Calculated properties

formula; space group; method; elastic constant C44 [GPa]; ν (Hill average); aggregate compressional wave velocity V_P [km/s]; transverse elastic wave velocity in the polycrystal [km/s]; Debye temperature from elastic constants [K]
Co5NiCu; R3m; PET-OMat-S (machine-learned potential); 73.83; 0.287; 5.713; 3.124; 466.7